Calculated properties

Task: estimate the ωB97X-D3(BJ) result for the reactant complex of the gas-phase protolysis In(NH2)2F + NH3 → In(NH2)3 + HF (singlet).
Answer: In-F distance (bond that the reaction breaks) 2.00 Å, In-F Mayer bond order (bond that the reaction breaks) 0.75, H-N distance (bond that the reaction breaks) 1.02 Å, H-N Mayer bond order (bond that the reaction breaks) 0.96, In-N distance (bond that the reaction forms) 2.31 Å and In-N Mayer bond order (bond that the reaction forms) 0.38

Task: estimate the ωB97X-D3(BJ) result for the transition state of the gas-phase ligand exchange InF3 + SiH2Cl2 → InHF2 + SiHCl2F (singlet path).
Answer: In-F distance (breaking bond) 2.04 Å, In-F Mayer bond order (breaking bond) 0.49, Si-H distance (breaking bond) 1.58 Å, Si-H Mayer bond order (breaking bond) 0.64, In-H distance (forming bond) 1.94 Å and In-H Mayer bond order (forming bond) 0.31